Simulation summary

- VCr3B2 (vanadium chromium boride) [Fmm2], +1.6% uniaxial strain along [001]: DFT-r2SCAN density of states within about 0.2 eV of the Fermi energy 0.743 states/eV per atom, E(ε) − E(0) 3.151 meV/atom, uniaxial stress (tension positive) 6.749 GPa
- ZrTiPbO2 [Cmcm]: BEEF-vdW density of states within about 0.2 eV of the Fermi energy 0.605 states/eV per atom, spin polarisation of the electronic states near the Fermi level 57.98 %, maximum spin magnetic moment on a single atom 0.924 μ_B
- Sc-Ir-Al compound ScIr2Al3 [P6/mmm], on the lattice of YIr2Al3: HSEsol density of states within about 0.2 eV of the Fermi energy 0.475 states/eV per atom
- Mg-Hf-Ir compound MgHfIr2 [Fm-3m]: DFT-r2SCAN density of states within about 0.2 eV of the Fermi energy 0.064 states/eV per atom, arithmetic mean of the Voigt and Reuss shear moduli 110.0 GPa, E_VRH 280.1 GPa, elastic tensor component C11 335.2 GPa, elastic tensor component C12 141.5 GPa, elastic tensor component C44 119.8 GPa
- Ru2NiAl3 [P-3m1], at 2.5 GPa: WC density of states within about 0.2 eV of the Fermi energy 0.235 states/eV per atom
- Mn3CdN (manganese cadmium nitride) [Pm-3m], on the lattice of Mn3ZnN: DFT-HSE06 density of states within about 0.2 eV of the Fermi energy 0.282 states/eV per atom, spin polarisation of the electronic states near the Fermi level -27.97 %, maximum spin magnetic moment on a single atom 3.618 μ_B
- In2GaTe3 (indium gallium telluride) [P-3m1], +2% biaxial strain in the (0001) plane, other dimensions held: SCAN density of states within about 0.2 eV of the Fermi energy 0.385 states/eV per atom
- Mg-Rh-Ag-Ga compound MgRhAgGa [F-43m]: optB88-vdW density of states within about 0.2 eV of the Fermi energy 0.465 states/eV per atom, mean carrier speed at the Fermi energy 7.239 10⁵ m/s
- Mg-Y-Sc-Pt compound MgYScPt2 [I-4m2], +0.5% biaxial strain in the (001) plane: revTPSS density of states within about 0.2 eV of the Fermi energy 0.716 states/eV per atom
- Nb-Pt compound Nb2Pt [I4/mcm]: optB88-vdW density of states within about 0.2 eV of the Fermi energy 1.043 states/eV per atom
- RhPt3Zn4 [P4/mmm]: DFT-r2SCAN density of states within about 0.2 eV of the Fermi energy 0.197 states/eV per atom
- BaLaPd2P2 [P-3m1], at 6 GPa: optB86b-vdW density of states within about 0.2 eV of the Fermi energy 0.271 states/eV per atom
- InCuSe2 [R-3m], on the lattice of YCuSe2: optPBE-vdW density of states within about 0.2 eV of the Fermi energy 0.187 states/eV per atom, mean carrier speed at the Fermi energy 2.541 10⁵ m/s
- ScNbC2 (scandium niobium carbide) [R-3m]: DFT-r2SCAN density of states within about 0.2 eV of the Fermi energy 0.138 states/eV per atom, unscreened plasma energy averaged over polarisation directions 3.411 eV, intraband plasma frequency ωp (E ∥ ab) 3.474 eV, c-axis Drude plasma frequency 3.282 eV, bulk resistivity × MFP, directional mean 27.64 10⁻¹⁶ Ω m², ab-plane ρ × λ 26.69 10⁻¹⁶ Ω m²
- Ba-La-Pt compound BaLaPt4 [F-43m]: WC density of states within about 0.2 eV of the Fermi energy 0.685 states/eV per atom
- PbSi7 (lead silicide) [R3]: DFT-PBEsol density of states within about 0.2 eV of the Fermi energy 0.175 states/eV per atom, arithmetic mean of the Voigt and Reuss shear moduli 48.84 GPa, E_VRH 119.3 GPa, elastic tensor component C11 131.9 GPa, elastic tensor component C12 38.01 GPa, elastic tensor component C13 41.24 GPa
- δ-titanium(III) nitride, +1.5% biaxial strain in the (001) plane, other dimensions held: optPBE-vdW density of states within about 0.2 eV of the Fermi energy 0.459 states/eV per atom, mean carrier speed at the Fermi energy 6.531 10⁵ m/s, unscreened plasma energy averaged over polarisation directions 7.301 eV, intraband plasma frequency ωp (E ∥ ab) 7.249 eV, c-axis Drude plasma frequency 7.405 eV, bulk resistivity × MFP, directional mean 6.251 10⁻¹⁶ Ω m² [lab value: unstrained TiN (Fm-3m): plasma energy = 7 eV]
- Ni-Al compound Ni5Al3 [Cmmm]: r2SCAN+rVV10 density of states within about 0.2 eV of the Fermi energy 0.468 states/eV per atom
- Au3Cu5 [Cmmm], at 6 GPa: rev-vdW-DF2 density of states within about 0.2 eV of the Fermi energy 0.285 states/eV per atom
- PtAuIn2 [P-3m1]: OFR2 density of states within about 0.2 eV of the Fermi energy 0.375 states/eV per atom, mean carrier speed at the Fermi energy 9.799 10⁵ m/s
- Rh-Ag-In compound Rh2AgIn [P4/mmm], on the lattice of Rh2ZnIn: DFT-PBEsol density of states within about 0.2 eV of the Fermi energy 1.061 states/eV per atom, mean carrier speed at the Fermi energy 3.129 10⁵ m/s
- ordered SnS0.5Se0.5Te [P3m1], +2% biaxial strain in the (0001) plane: LDA (VWN) density of states within about 0.2 eV of the Fermi energy 0.355 states/eV per atom
- Ti-Ir-Bi compound Ti6IrBi [Pm-3]: vdW-DF density of states within about 0.2 eV of the Fermi energy 1.131 states/eV per atom
- CoB (cobalt monoboride) [P-6m2], on the lattice of RuB: optB88-vdW density of states within about 0.2 eV of the Fermi energy 0.759 states/eV per atom, mean carrier speed at the Fermi energy 2.429 10⁵ m/s, spin polarisation of the electronic states near the Fermi level -19.40 %, maximum spin magnetic moment on a single atom 0.343 μ_B
- Si4C3Ge [Pmm2], at 12 GPa: DFT-PBEsol density of states within about 0.2 eV of the Fermi energy 0.099 states/eV per atom
- CdBi4Sb4Se [R3m]: DFT-r2SCAN density of states within about 0.2 eV of the Fermi energy 0.096 states/eV per atom
- Ca-Pt compound Ca4Pt [Pm-3m]: r2SCAN+SOC density of states within about 0.2 eV of the Fermi energy 0.645 states/eV per atom
- ZrTi2O [Cmmm]: DFT-HSE06 density of states within about 0.2 eV of the Fermi energy 0.418 states/eV per atom, mean carrier speed at the Fermi energy 3.922 10⁵ m/s
- Pd-Au-Cu compound Pd2AuCu3 [P4/mmm]: DFT-PBEsol density of states within about 0.2 eV of the Fermi energy 0.272 states/eV per atom, elastic tensor component C11 183.9 GPa, elastic tensor component C12 183.9 GPa, elastic tensor component C13 167.7 GPa, elastic tensor component C33 220.1 GPa, elastic tensor component C44 104.8 GPa
- PdCoO2 delafossite, +0.8% biaxial strain in the (10-10) plane: r2SCAN+SOC density of states within about 0.2 eV of the Fermi energy 0.130 states/eV per atom, E(ε) − E(0) 1.940 meV/atom, avg. in-plane stress (+ = tension) 3.805 GPa
- La2Si3 (lanthanum silicide) [Imm2]: r2SCAN-L density of states within about 0.2 eV of the Fermi energy 0.368 states/eV per atom
- Ti2Hf3WC3 [P3m1]: DFT-HSE06 density of states within about 0.2 eV of the Fermi energy 0.492 states/eV per atom